DFT results

crystal; case; functional; remark; estimated final outward KE of escaped SO₂ following a recoil of 3.075 eV [eV]
monolayer MoS₂ with 8.6 O per nm² added; recoil ejection of SO from the surface, surface-normal impulse toward the vacuum on all of SO, linked to the slab by 2 S–O bonds, its S located 3.25 Å below the uppermost atom, 1.40 nm² cell at 0 K; r²SCAN molecular dynamics; "not checked against measurements; may be off, as the trajectory didn't conserve energy well"; 0.05